Formula & Symmetry & Functional & Absorption of a small sphere in water (400 to 700 nm) [μm²/μm³] & Absorption of a small sphere in water (700 to 1350 nm) [μm²/μm³] \\
\hline
In1 N2 Si1 Ti4 & P-6m2, no. 187 & DFT-r2SCAN & 15 & 5.8 \\